Simulation summary

intermetallic Ta₈Nb₃W₂ [P-1, triclinic] by DFT-r2SCAN (remark: metallic, and in good metals electrons carry most of the heat) → bulk over shear modulus 3.22, longitudinal sound speed 4.42 km/s, transverse sound speed 2.07 km/s, mean sound speed 2.33 km/s, Debye temperature 267 K, minimum lattice thermal conductivity 0.70 W/(m K)
Ca2Rh4Sn3Ge [P-4m2] by DFT-r2SCAN → mean Bader basin volume (Ca) 14.4 Å³, mean Bader basin volume (Rh) 23.1 Å³, mean Bader basin volume (Sn) 21.7 Å³, mean Bader basin volume (Ge) 19.1 Å³
intermetallic YAu₂Cd [Fm-3m, cubic] by DFT-r2SCAN → mean Bader charge (Y) 1.81 e, mean Bader charge (Au) -1.05 e, mean Bader charge (Cd) 0.29 e
thallium nickel cobalt fluoride Tl₃Ni₂CoF₉ [P-3m1, trigonal] by r2SCAN+U → mean electron effective mass 1.30 m_e